ZnNiSb2F16 (P21/c) | r²SCAN+rVV10 | formation energy -2.3 eV/atom
SnO with 10^20.2 thallium dopant atoms per cubic centimetre, synthesized at 500 °C with the anion share set to 1 | VASP (PBEsol) | log₁₀ of the valence-band hole concentration in cm⁻³ 20.21 | EA − EV 0.0606 eV | common logarithm of the compensating charge per cubic centimetre 15.28 | solute supersaturation Δμ 0.156 eV
BeGa2O4 (No. 122) | DFT-r2SCAN | formation energy -2.3 eV/atom
Zn3PI3 (No. 6) | DFT-HSE06 | calculated smallest direct gap 3.07 eV